First-principles data

r²SCAN run on fluorite-type Al2Cu (#225), neutral Al vacancy defect, 24 atoms/cell finished: avg. 1NN radial relaxation around the defect (+ outward, − inward) = 0.029 Å, largest displacement magnitude among host-lattice atoms = 0.029 Å
LDA run on ordered W0.5Mo0.5Se2 (#59), Se-site Bi (next to 2 Mo and 1 W), 12.5% Bi doping finished: calculated gap between the highest occupied and lowest unoccupied levels = 0.000 eV
PBE run on CaC2-type lanthanum dicarbide, neutral O at an interstitial site, 24-atom cell, La-rich growth conditions finished: formation energy = -2.7 eV
rev-vdW-DF2 run on HfTaSn2S8 (P2/m), sheet, 1 layer finished: E_vac − E_F = 6.0 eV